Calculated properties

YCd2AsO6 in R3, No. 146 | r2SCAN+rVV10 | directionally averaged hole effective mass (harmonic mean) 2.793 mₑ
delafossite AgInO2 in R-3m, +0.8% biaxial strain in the (11-20) plane | PBEsol | E_strained − E_unstrained 1.322 meV per atom | average in-plane stress (tensile positive) 2.018 GPa
NaLiTiTeO6 in R3 | RPA@r2SCAN | heat of formation -2.13 eV per atom
Ca2AuO2Br in R-3m | vdW-DF3-opt2 | bulk elastic modulus 63 GPa
ScCuAl2 in P4/mmm, No. 123 | revTPSS | electronic density of states near the Fermi level (within about 0.2 eV) 0.517 states/eV per atom | average vF 5.593 10⁵ m/s
BaAlGaB2O7 in R3, No. 146 | DD-RSH-CAM | calculated energy gap 8.89 eV
NaIrS2 in R-3m | HSE06 | calculated Eg (direct) 2.304 eV
WN2 in Fd-3m, +3.6% biaxial strain in the (001) plane | PBEsol | lowest zone-centre optic mode frequency (negative when imaginary) 116.7 cm^-1 | direction-averaged lattice contribution to the thermal conductivity at 300 K 8.730 W/(m K) | phonon thermal conductivity perpendicular to the c-axis at 300 K 9.370 W/(m K) | κph ∥ c at 300 K 7.451 W/(m K) | average κL at 300 K (isotopically pure) 8.755 W/(m K)
NbFe4 in I4/mmm, No. 139 | PBEsol | second-order elastic constant C13 181.4 GPa | second-order elastic constant C33 301.1 GPa | second-order elastic constant C44 89.38 GPa | maximum spin magnetic moment on a single atom 2.472 μ_B | νH 0.344 | longitudinal sound speed in the polycrystalline material 5.987 km s⁻¹
NbCuAl in P6_3/mmc, No. 194 | LDA | electronic density of states near the Fermi level (within about 0.2 eV) 0.422 states/eV per atom
Ga3AlBN5 in R3m | PET-MAD-S 1.6 (machine-learned potential) | volume per atom 10.1 Å^3/atom
RuCu in I4_1/amd, No. 141 | PET-OMat-S (machine-learned potential) (remark: without LO-TO splitting) | maximum zone-center phonon frequency (no LO-TO splitting) 247 cm^-1
VCrO2 in R-3m, No. 166, cell parameters taken from VMoO2 | PBEsol | electronic density of states near the Fermi level (within about 0.2 eV) 0.717 states/eV per atom | average vF 2.761 10⁵ m/s | spin polarisation of the electronic states near the Fermi level 15.48 % | maximum spin magnetic moment on a single atom 2.310 μ_B
YAg2In4 in P4/mmm, No. 123, cell parameters taken from ScAg2In4 | HISS | calculated energy gap 0.00 eV
TiSn3S3Se5 in P3m1, No. 156 | LDA | volume per atom 22.6 Å^3/atom
TiNi4Ga in Cmmm | PBEsol | longitudinal sound speed in the polycrystalline material 6.196 km s⁻¹ | transverse sound velocity vt of the polycrystalline aggregate 3.287 km s⁻¹ | Debye temperature ΘD from the average sound velocity 473.8 K
BaCaLi2Zn2 in P-3m1, No. 164 | LDA | volume per atom 24.6 Å^3/atom
MgAs2O6 in C2/m, No. 12 | MACE-MPA-0 (machine-learned potential) | bulk elastic modulus 51 GPa
Au2SiSe3 in Cmc2_1, No. 36 | HSE06+D3 | mass per unit volume 6.950 g/cm^3 | average nearest-neighbor distance ⟨dNN⟩ 2.329 Å | lattice parameter a 12.54 Å | b-axis lattice constant 8.155 Å | c lattice constant 6.158 Å | mean first-shell distance ⟨R⟩ for the Se site 2.363 Å
LiRu2B2 in P4/mbm | r2SCAN | basal-plane ρe-ph at 300 K 33.65 μΩ cm | c-axis ρe-ph at 300 K 47.88 μΩ cm | dimensionless electron–phonon coupling λel-ph 0.502 | mean free path le of conduction electrons at 300 K 4.800 nm
CuAl2-type In2Cu | SCAN | electronic density of states near the Fermi level (within about 0.2 eV) 0.354 states/eV per atom
SrAg2InGe in Imm2 | r2SCAN+SOC (remark: doubtful: it includes the strain energy of another functional's geometry) | heat of formation -0.36 eV per atom
Sn3Ge2 in Imm2, at 2 GPa | HSE06 | electronic density of states near the Fermi level (within about 0.2 eV) 0.025 states/eV per atom
2H-germanium, -1.5% [1-100] uniaxial strain | PBEsol | E_strained − E_unstrained 2.113 meV per atom | longitudinal stress in uniaxial tension (+) or compression (−) -1.962 GPa
alpha-PbO2 in Pbcn, +1% uniaxial strain along [100], other dimensions held | PET-OMAD-S+D3(BJ) (machine-learned potential) | E_strained − E_unstrained 0.832 meV per atom | longitudinal stress in uniaxial tension (+) or compression (−) 1.963 GPa
HfZrMo2Si2 in Cm, No. 8, cell parameters taken from HfZrTa2Si2 | PBEsol | dimensionless electron–phonon coupling λel-ph 0.250 | mean free path le of conduction electrons at 300 K 5.043 nm
RbKF2 in R-3m, No. 166 | PBEsol (remark: without LO-TO splitting) | maximum zone-center phonon frequency (no LO-TO splitting) 250 cm^-1
Pt6AuMn in Fm-3m, No. 225 | WC (remark: not the ground state; doubtful: it includes the strain energy of another functional's geometry) | heat of formation -0.08 eV per atom
Ta4Ti3 in P6/mmm, No. 191 | r2SCAN | mass per unit volume 11.64 g/cm^3 | average nearest-neighbor distance ⟨dNN⟩ 2.708 Å | lattice parameter a 5.247 Å | c lattice constant 5.191 Å | ⟨d⟩ from the Ti site to its 4 NNs 2.624 Å
CoPt2NiSi2 in R3m, No. 160, biaxially strained by +1.5% in the (0001) plane | r2SCAN+rVV10 | electronic density of states near the Fermi level (within about 0.2 eV) 0.325 states/eV per atom | E_strained − E_unstrained 5.017 meV per atom | average in-plane stress (tensile positive) 3.751 GPa
WPt in Pmma, No. 51 | TM (remark: doubtful: the average over energy may be far from the value at the Fermi level itself, and can even change the other way) | electronic density of states near the Fermi level (within about 0.2 eV) 0.639 states/eV per atom
CoNi3Ga4Ge4 in I-42m, No. 121, -3.6% [110] uniaxial strain | r2SCAN+rVV10 | electronic density of states near the Fermi level (within about 0.4 eV) 0.442 states/eV per atom | E_strained − E_unstrained 10.31 meV per atom | longitudinal stress in uniaxial tension (+) or compression (−) -6.186 GPa